Simulation summary

Ru in P6_3/mmc, hexagonal, substitutional-interstitial Mo-O pair (Mo on the Ru site), 96 atoms in the defect-free supercell by RPBE on rescaled r2SCAN geometries (remark: not checked against measurements) => binding energy of the lowest-energy configuration found (positive = attractive) 0.467 eV
Cu in Fm-3m, Co-F pair (Co on Cu's site and F on Cu's site), 108-site supercell by PBEsol on rescaled r2SCAN geometries (remark: the same calculation in r2SCAN missed its lab check on indium's pairs in Cu and Ag) => binding energy of the lowest-energy configuration found (positive = attractive) 0.022 eV
Mo in Im-3m, cubic, substitutional-interstitial Mn-C pair (Mn on the Mo site), cell with 108 lattice sites, defect–defect distance 1.85 Å, 4 bridging host atoms, C 5-fold coordinated to Mo by r2SCAN (remark: not checked against measurements; the functionals find different magnetic states; this functional magnetizes the host in some of these cells, perhaps spuriously; the interaction reaches far, so further shells and periodic images may matter) => pair binding energy (positive when binding is favorable) 0.744 eV